First-principles data

| compound | symmetry | system | theory | remark | substitutional energy [eV] |
|---|---|---|---|---|---|
| Ti-Ir-Zn-Ga compound TiIr₄Zn₂Ga | P4/mmm, No. 123 | Ti-site Nb, site fraction 1/4 | SOGGA | - | 0.90 |
| La-Y-In compound LaYIn₆ | P4/mmm, No. 123 | La-site Sr, site fraction 1/4 | DFT-PBEsol | - | 0.79 |
| BaCaZnS₃ (barium calcium zinc sulfide) | Cmcm, No. 63 | Zn-site Ga, site fraction 1/6 | r2SCAN+SOC | - | 1.37 |
| Rh2NiGa3 | P4/mmm | Zn substituting for Ga (14-fold site), 1 in 12 | DFT-r2SCAN | - | -0.01 |
| Ta₃Al₂C (tantalum aluminum carbide) | P4₁32, No. 213 | C-site Ge, site fraction 1/4 | DFT-r2SCAN | - | 3.40 |
| K₂LiGaAs₂ (potassium lithium gallium arsenide) | Cmce, No. 64 | Ga-site Zn, site fraction 1/4 | DFT-PBEsol | - | 0.75 |
| Ga₂Al₃BN₆ | R3, No. 146 | Ga-site Hg (site 2 of 2), site fraction 1/8 | MACE-MPA-0 (machine-learned potential) | - | 3.89 |
| Sc-Zn-Ga compound Sc₂ZnGa | P4/mmm, No. 123 | Ga-site Sn, site fraction 1/8 | DFT-HSE06 | - | 0.17 |
| Mg-Ag-Ga compound Mg₄Ag₃Ga | P4/mmm, No. 123 | Ag-site Zn (site 2 of 2), site fraction 1/12 | optB88-vdW | doubtful: it includes the strain energy of another functional's geometry | 0.53 |
| Ti₁₀Ga₃As₃ (titanium gallium arsenide) | P-62m, No. 189 | Ti-site Hf (next to 2 As, 3 Ga and 10 Ti), site fraction 1/20 | DFT-PBEsol | - | -0.09 |
| Sc-Mn-Fe compound ScMnFe₄ | F-43m, No. 216 | Fe-site Ru, site fraction 1/16 | DFT (LDA) | doubtful: it includes the strain energy of another functional's geometry | -0.56 |
| Cr₃HfTi₂N₆ (chromium hafnium titanium nitride) | P3m1, No. 156 | Cr-site Ni (site 1 of 3), site fraction 1/12 | PET-OMat-S (machine-learned potential) | - | 1.78 |
| chalcopyrite CuGaS₂ | - | Ga-site Zn, site fraction 1/8 | DFT-HSE06 | doubtful: it includes the strain energy of another functional's geometry | 1.01 |
| BaPd2PSb | Fmmm | As substituting for P, 1 in 6 | DFT-PBEsol | - | 0.06 |
| Hf5NbN6 | P-6m2 | C substituting for N (site 3 of 3), 1 in 24 | SOGGA | doubtful: it includes the strain energy of another functional's geometry | 1.51 |
| Ta₅Si₃ (tantalum silicide) | Fmmm, No. 69 | Ta-site In (11-fold site), site fraction 1/20 | DFT-PBEsol | - | 2.86 |
| Sb₂Se₂Te | R3m, No. 160 | Sb-site Zr (next to 6 Se), site fraction 1/14 | r2SCAN+rVV10 | - | -2.90 |
| Pt-In compound Pt₄In | C2/c, No. 15 | In-site Cd, site fraction 1/6 | DFT-PBEsol | doubtful: it relaxed to a cell whose proportions differ from the given one's by over 8% | 0.64 |
| MgPb₆S₇ (magnesium lead sulfide) | P-1, No. 2 | S-site Te (site 4 of 4), site fraction 1/14 | r2SCAN+rVV10+SOC | doubtful: it includes the strain energy of another functional's geometry | 0.92 |
| Zr-V-Mo compound ZrV₄Mo | F-43m, No. 216 | vanadium-site Cr, site fraction 1/16 | MACE-MPA-0 (machine-learned potential) | - | 0.05 |
| ordered Ga₁.₅Al₀.₅NP | Amm2, No. 38 | Al-site Pb, site fraction 1/4 | SCAN+rVV10 | doubtful: it includes the strain energy of another functional's geometry | 3.66 |
| Y₆Sb₅Se | C2/m, No. 12 | Sb-site As (site 2 of 3), site fraction 1/15 | DFT-r2SCAN | - | -0.74 |
| Au-Cu-Zn compound Au₅Cu₆Zn | Immm, No. 71 | Au-site Hg (site 2 of 3), site fraction 1/15 | r2SCAN+D3(BJ)-ATM | - | 0.50 |
| GeGa₂O₄ | Ama2, No. 40 | Ga-site Cd, site fraction 1/12 | SOGGA | doubtful: it includes the strain energy of another functional's geometry | 2.73 |